Computed values

According to revPBE, an Al$_3$PAs$_2$(100) slab in I-4m2 (thickness t = 10.0 Å) has an electron affinity χ of 4.4 eV.